{"compound": "bixbyite In2O3", "system": "O self-interstitial neighboring a Sn-on-In substitution (O_{i}–Sn_{In}), charge 0, spin 1/2, on the In site with 6 O at a mean 2.19 Å, about C1 symmetry, nucleus: In with 6 O at 2.09 to 2.21 Å, 3.84 Å from the atom with the most spin", "method": "r2SCAN on HSE06 geometries", "remark": "this charge is never the stable one; the isotropic part lacks core polarization", "A_iso(¹¹⁵In) [MHz]": -48.1, "anisotropic ¹¹⁵In hyperfine interaction constant b (A∥ = a + 2b) [MHz]": 3.60}